compound	symmetry	system	functional	shortest distance between the two La atoms [Å]
Ba₉LaAu₄Bi₂	No. 1	dopants close together	DFT (r2SCAN)	3.700
LaTi₇Ni₄	No. 119	dopant pair: middle	DFT (r2SCAN)	3.224